Computed values

Within DFT (r2SCAN), Sc<sub>2</sub>Bi (P4/nmm) is found to have a D(E<sub>F</sub>) with spin-orbit interaction of 0.64 per eV per atom.
Ca<sub>2</sub>NiIn<sub>2</sub> (C2/m) was studied in DFT (r2SCAN), where its L* equals 82, its CIELAB a* equals 0.00, its CIE 1976 b* coordinate equals 4 and its C* equals 4.
Within DFT (r2SCAN), MgTiCu<sub>4</sub>In<sub>2</sub> (P4/mmm) (remark: metallic, and in good metals electrons carry most of the heat) is found to have an electronic thermal conductivity from the Wiedemann–Franz law at 300 K of 40 W/(m K), a Pugh's ratio B/G of 2.38, a longitudinal speed of sound of 4.71 km/s, a shear sound velocity of 2.45 km/s, a Debye-averaged speed of sound of 2.74 km/s, a Debye characteristic temperature of 328 K and a minimal lattice thermal conductivity (k<sub>min</sub>) of 0.87 W/(m K).
CuNbO<sub>3</sub> (R-3) was studied in DFT (r2SCAN), where its conduction-band effective mass equals 3.10 m0.
Within r2SCAN+rVV10, C<sub>9</sub>H<sub>10</sub>N<sub>4</sub>O<sub>2</sub> (P-1) is found to have a per-atom electron population of the occupied C(2p) states of 2.7, a normalized first moment of the occupied C 2p projected density of states about the VBM of -4.95 eV, a per-atom electron population of the occupied H(1s) states of 0.7, a normalized first moment of the occupied H 1s projected density of states about the VBM of -5.12 eV, a per-atom electron population of the occupied O(2p) states of 4.4 and a normalized first moment of the occupied O 2p projected density of states about the VBM of -3.46 eV.
Within DFT (r2SCAN), SrCuAlS<sub>3</sub> (P2<sub>1</sub>/m) is found to have a conduction-band effective mass of 0.56 m0.
Ni2IrPt2 (R-3m) was studied in DFT (r2SCAN), where its per-atom electron population of the occupied Ni(3d) states equals 8.7, its occupied Ni 3d band center relative to the Fermi level equals -2.13 eV, its per-atom electron population of the occupied Ir(5d) states equals 7.9, its occupied Ir 5d band center relative to the Fermi level equals -3.64 eV, its per-atom electron population of the occupied Pt(5d) states equals 9.0 and its occupied Pt 5d band center relative to the Fermi level equals -3.65 eV.
Within DFT (r2SCAN), Rh4CuIn3 (P4/mmm) is found to have a per-atom electron population of the occupied Rh(4d) states of 8.5, an occupied Rh 4d band center relative to the Fermi level of -2.12 eV, a per-atom electron population of the occupied Cu(3d) states of 9.7, an occupied Cu 3d band center relative to the Fermi level of -2.09 eV, a per-atom electron population of the occupied In(5s) states of 1.0 and an occupied In 5s band center relative to the Fermi level of -6.58 eV.
Within r2SCAN shifted to the HSE06 gap + SOC, CaYbBr<sub>4</sub> (C2/m) is found to have a RI (589 nm, ⊥ bc plane) of 1.76, a refractive index for 589 nm light polarised parallel to the b-axis of 1.91 and a real part of the refractive index for E ∥ c at 589 nm of 1.92.
RbNaThBr<sub>6</sub> (P-31c) was studied in r2SCAN+rVV10 shifted to the HSE06 gap, where its photon energy hν at the 1 per micron onset of direct absorption equals 5.81 eV, its calculated absorption threshold measured from the band-gap energy equals 0.08 eV, its photon energy hν at the 10 per micron onset of direct absorption equals 5.88 eV, its linear absorption coefficient (direct transitions, 589 nm) equals 0.00 per μm and its ideal solar cell efficiency for a 0.5 μm thick absorber with direct absorption only equals 0.0 %.
Y<sub>4</sub>AuPSe<sub>2</sub> (P2/m) was studied in DFT (r2SCAN), where its elastic tensor component C<sub>46</sub> equals 19.7 GPa.
Within DFT (r2SCAN), Pa<sub>4</sub>AmO<sub>10</sub> (R-3m) is found to have an Am-site μ<sub>spin</sub> magnitude (incl. SOC) of 5.43 μB and a total spin moment (SOC included) of 5.28 μB per formula unit.
Within r2SCAN+rVV10, CsSiTe<sub>3</sub> (Cc) is found to have an elastic tensor component C<sub>46</sub> of -0.2 GPa.
LiRaP (Pnma) was studied in r2SCAN+rVV10, where its average Bader volume per Li atom equals 4.0 Å3, its average Bader volume per Ra atom equals 33.6 Å3 and its average Bader volume per P atom equals 44.6 Å3.
Within DFT (r2SCAN), Ag<sub>2</sub>ZrIn (Fm-3m) is found to have an imaginary dielectric function ε<sub>2</sub> (interband only) at 0.5 eV of 2.4, an imaginary dielectric function ε<sub>2</sub> (interband only) at 0.75 eV of 7.7, an imaginary dielectric function ε<sub>2</sub> (interband only) at 1 eV of 13, an imaginary dielectric function ε<sub>2</sub> (interband only) at 1.25 eV of 16, an imaginary dielectric function ε<sub>2</sub> (interband only) at 1.5 eV of 18 and an imaginary dielectric function ε<sub>2</sub> (interband only) at 2 eV of 13.
Y<sub>5</sub>AgGa<sub>4</sub> (P4/mmm) was studied in DFT (r2SCAN), where its imaginary dielectric function ε<sub>2</sub> (interband only) at 0.5 eV equals 29, its imaginary dielectric function ε<sub>2</sub> (interband only) at 0.75 eV equals 27, its imaginary dielectric function ε<sub>2</sub> (interband only) at 1 eV equals 35, its imaginary dielectric function ε<sub>2</sub> (interband only) at 1.25 eV equals 44, its imaginary dielectric function ε<sub>2</sub> (interband only) at 1.5 eV equals 35 and its imaginary dielectric function ε<sub>2</sub> (interband only) at 2 eV equals 26.
Within DFT (r2SCAN), magnesium oxide (MgO) (P4<sub>2</sub>/mnm) is found to have an electric field gradient V<sub>zz</sub> at Mg of 1.53 ×10²¹ V/m², an EFG asymmetry (Mg) of 0.06, a magnitude of the Mg quadrupole coupling constant of 7.34 MHz, a position of the highest-frequency peak in the magnesium NQR spectrum of 2.20 MHz, an electric field gradient V<sub>zz</sub> at O of -0.68 ×10²¹ V/m² and an EFG asymmetry (O) of 0.66.
Within DFT (r2SCAN), RuOF (P4<sub>2</sub>/m) is found to have a distance between the nearest ruthenium and oxygen atoms of 1.89 Å and a distance between the nearest ruthenium and fluorine atoms of 2.12 Å.
Within r2SCAN+rVV10, RbNa<sub>2</sub>BiCl<sub>6</sub> (R3) is found to have a calculated E<sub>g</sub>^dir of 4.57 eV and a calculated fundamental gap including spin–orbit effects of 3.40 eV.
Within DFT (r2SCAN), BaCa<sub>3</sub>Si<sub>10</sub>O<sub>6</sub>N<sub>12</sub> (P1) is found to have a conduction-band effective mass of 0.93 m0.
Within DFT (r2SCAN), Fe<sub>3</sub>ZnAl<sub>4</sub> (P4/mmm) is found to have a rigidity modulus of 80.1 GPa, an elastic modulus of 199 GPa, a Poisson's ratio σ of 0.24, a crystallographic density D<sub>x</sub> of 5.39 g/cm3, a bulk modulus of 127 GPa and an A<sub>U</sub> of 0.85.
Mn<sub>5</sub>GeB<sub>2</sub> (I4/mcm) was studied in DFT (r2SCAN), where its magnetic moment equals 1.33 μB per atom.
La<sub>2</sub>Pd<sub>4</sub>AgSb<sub>3</sub> (P-4m2) was studied in DFT (r2SCAN), where its avg. Im ε<sub>inter</sub> for λ from 800 to 2500 nm equals 28.
Within DFT (r2SCAN), BaAuZn<sub>2</sub>Sn (I4mm) is found to have a magnitude of the Zn quadrupole coupling constant of 2.62 MHz, a position of the highest-frequency peak in the zinc NQR spectrum of 0.779 MHz, an electric field gradient V<sub>zz</sub> at Sn of 11.9 ×10²¹ V/m² and an EFG asymmetry (Sn) of 0.00.